First-principles data

1. K2Bi8Se13 (C2/m, no. 12): r2SCAN+rVV10 nearest-neighbour bond length d(Bi–Se) 2.71 Å, nearest-neighbour bond length d(K–Se) 3.30 Å
2. SrPt2SbAs (P4/nmm, no. 129): DFT-r2SCAN nearest-neighbour bond length d(Pt–As) 2.54 Å, nearest-neighbour bond length d(Pt–Sb) 2.65 Å, nearest-neighbour bond length d(Sr–As) 3.36 Å
3. CuSb2Xe4F20 (I-4, no. 82): r2SCAN+U+rVV10 nearest-neighbour bond length d(Sb–F) 1.89 Å, nearest-neighbour bond length d(Cu–F) 1.92 Å, nearest-neighbour bond length d(Xe–F) 1.95 Å
4. CrPd2Au6 (C2/m): DFT-r2SCAN nearest-neighbour bond length d(Cr–Au) 2.80 Å, nearest-neighbour bond length d(Pd–Au) 2.82 Å, first-neighbor distance r(Au–Au) 2.84 Å
5. RbAmI6 (P-1, no. 2): r2SCAN+rVV10 first-neighbor distance r(I–I) 2.92 Å, nearest-neighbour bond length d(Am–I) 3.03 Å, nearest-neighbour bond length d(Rb–I) 3.68 Å
6. ScMgPd (I4mm): DFT-r2SCAN nearest-neighbour bond length d(Sc–Pd) 2.78 Å, nearest-neighbour bond length d(Mg–Pd) 2.84 Å
7. Na2BaPuBr8 (P2/m, no. 10): r2SCAN+rVV10 nearest-neighbour bond length d(Pu–Br) 2.75 Å, nearest-neighbour bond length d(Na–Br) 2.85 Å, nearest-neighbour bond length d(Ba–Br) 3.08 Å
8. Cs4PdAs2S8 (P-1): r2SCAN+rVV10 nearest-neighbour bond length d(As–S) 2.13 Å, nearest-neighbour bond length d(Pd–S) 2.35 Å, nearest-neighbour bond length d(Cs–S) 3.47 Å
9. Rb3K2BaBr6 (C2/m, no. 12): r2SCAN+rVV10 nearest-neighbour bond length d(Ba–Br) 3.27 Å, nearest-neighbour bond length d(K–Br) 3.28 Å, nearest-neighbour bond length d(Rb–Br) 3.41 Å
10. Nb4Ir5Zn (P4/mmm, no. 123): DFT-r2SCAN nearest-neighbour bond length d(Ir–Zn) 2.64 Å, nearest-neighbour bond length d(Nb–Ir) 2.74 Å
11. PtAu2Bi4 (Cmmm, no. 65): r2SCAN+rVV10 first-neighbor distance r(Au–Au) 2.76 Å, nearest-neighbour bond length d(Au–Bi) 2.88 Å, nearest-neighbour bond length d(Pt–Bi) 2.92 Å
12. Y3NiSn7 (Amm2): DFT-r2SCAN nearest-neighbour bond length d(Ni–Sn) 2.45 Å, first-neighbor distance r(Sn–Sn) 2.92 Å, nearest-neighbour bond length d(Y–Sn) 3.17 Å
13. Pr2TeS2 (P-3m1): r2SCAN+rVV10 nearest-neighbour bond length d(Pr–S) 2.80 Å, nearest-neighbour bond length d(Pr–Te) 3.40 Å
14. C24H20I2N4O10 (P-1, no. 2): r2SCAN+rVV10 nearest-neighbour bond length d(C–I) 2.10 Å
15. Sc5Mg2RuRh2 (P4/mbm, no. 127): DFT-r2SCAN nearest-neighbour bond length d(Sc–Rh) 2.62 Å, nearest-neighbour bond length d(Sc–Ru) 2.78 Å, nearest-neighbour bond length d(Mg–Rh) 2.94 Å
16. La4RhIrTe2 (P2/m, no. 10): r2SCAN+rVV10 nearest-neighbour bond length d(La–Ir) 2.92 Å, nearest-neighbour bond length d(La–Rh) 2.93 Å, nearest-neighbour bond length d(La–Te) 3.30 Å
17. Au8Zn3 (C2/m, no. 12): DFT-r2SCAN nearest-neighbour bond length d(Au–Zn) 2.66 Å
18. La3RuCu (P-1): DFT-r2SCAN nearest-neighbour bond length d(La–Ru) 2.56 Å, first-neighbor distance r(Cu–Cu) 2.72 Å
19. FeSb3(PO4)4 (Pm, no. 6): r2SCAN+U nearest-neighbour bond length d(P–O) 1.51 Å, nearest-neighbour bond length d(Fe–O) 1.86 Å, nearest-neighbour bond length d(Sb–O) 1.95 Å
20. Ba8CuSi16 (Pm, no. 6): DFT-r2SCAN nearest-neighbour bond length d(Cu–Si) 2.22 Å, first-neighbor distance r(Si–Si) 2.36 Å, nearest-neighbour bond length d(Ba–Cu) 3.09 Å, nearest-neighbour bond length d(Ba–Si) 3.32 Å
21. CaMn3Ge2 (P63/mmc): DFT-r2SCAN nearest-neighbour bond length d(Mn–Ge) 2.53 Å, first-neighbor distance r(Mn–Mn) 2.68 Å, nearest-neighbour bond length d(Ca–Ge) 3.12 Å
22. C15H15NO4S (P-1, no. 2): r2SCAN+rVV10 nearest-neighbour bond length d(H–N) 1.01 Å, nearest-neighbour bond length d(C–H) 1.08 Å, nearest-neighbour bond length d(C–O) 1.23 Å, nearest-neighbour bond length d(C–N) 1.37 Å, first-neighbor distance r(C–C) 1.38 Å, nearest-neighbour bond length d(O–S) 1.43 Å
23. RbBe2P3O10 (C2/c, no. 15): DFT-r2SCAN nearest-neighbour bond length d(P–O) 1.50 Å, nearest-neighbour bond length d(Be–O) 1.60 Å, nearest-neighbour bond length d(Rb–O) 2.98 Å
24. La5Ag2Au (I4/mcm, no. 140): DFT-r2SCAN first-neighbor distance r(Ag–Ag) 2.74 Å, nearest-neighbour bond length d(La–Ag) 3.05 Å, nearest-neighbour bond length d(La–Au) 3.26 Å
25. MnRh3Al4 (Pmmm, no. 47): DFT-r2SCAN nearest-neighbour bond length d(Rh–Al) 2.56 Å, nearest-neighbour bond length d(Mn–Al) 2.59 Å
26. Cs3K2TlF6 (C2/m, no. 12): DFT-r2SCAN nearest-neighbour bond length d(K–F) 2.71 Å, nearest-neighbour bond length d(Tl–F) 2.79 Å, nearest-neighbour bond length d(Cs–F) 2.93 Å
27. CdIn2Br2Cl2 (C2/m, no. 12): r2SCAN+rVV10 nearest-neighbour bond length d(Cd–Cl) 2.64 Å, nearest-neighbour bond length d(Cd–Br) 2.78 Å, nearest-neighbour bond length d(In–Cl) 2.93 Å
28. Cu4GaTe5 (R3m, no. 160): r2SCAN+rVV10 nearest-neighbour bond length d(Cu–Te) 2.50 Å, nearest-neighbour bond length d(Ga–Te) 2.56 Å
29. NbCoGa5 (P4/mmm, no. 123): DFT-r2SCAN nearest-neighbour bond length d(Co–Ga) 2.40 Å, first-neighbor distance r(Ga–Ga) 2.57 Å, nearest-neighbour bond length d(Nb–Ga) 2.80 Å
30. RhPd5In6 (Cmmm, no. 65): DFT-r2SCAN nearest-neighbour bond length d(Rh–In) 2.79 Å, nearest-neighbour bond length d(Pd–In) 2.80 Å
31. Cs2NbI5Br (I4mm, no. 107): r2SCAN+rVV10 nearest-neighbour bond length d(Nb–Br) 2.53 Å, nearest-neighbour bond length d(Nb–I) 2.77 Å, nearest-neighbour bond length d(Cs–I) 3.98 Å
32. Co4Ga (P-1, no. 2): DFT-r2SCAN first-neighbor distance r(Co–Co) 2.45 Å, nearest-neighbour bond length d(Co–Ga) 2.50 Å